Simulation summary

HSE predicts that B1 GaN has a calculated largest gap near E$_{F}$ of 1.674 eV and a calculated HOMO-LUMO gap of 1.674 eV. Measurements on GaN (P63mc) find a band gap of 3.39 eV (300 K).
rSCAN predicts that the Ga$_{Si}$ defect in zincblende SiGe (x_Ga = 3.7%) has a calculated largest gap near E$_{F}$ of 0.699 eV and a calculated HOMO-LUMO gap of 0.000 eV. In the lab, Si0.5Ge0.5 (alloy, amorphous) shows an optical gap of 1.45 eV (film, hydrogenated a-Si,Ge:H, about 50 at.% Ge, glow discharge, Tauc plot).
PBE+D3(BJ) gives the neutral Si$_{Sn}$ defect in orthorhombic SnSiO$_{4}$ (No. 65) (-1.5% biaxial strain in the (010) plane ({110} in the parent tetragonal cell), 24-atom supercell) a calculated largest gap near E$_{F}$ of 2.068 eV and a calculated HOMO-LUMO gap of 2.068 eV.
PBE+D3 gives the neutral S$_{Se}$ defect in hexagonal Ga$_{2}$SeS (No. 187) (32 atoms per supercell) a calculated largest gap near E$_{F}$ of 1.097 eV and a calculated HOMO-LUMO gap of 1.097 eV.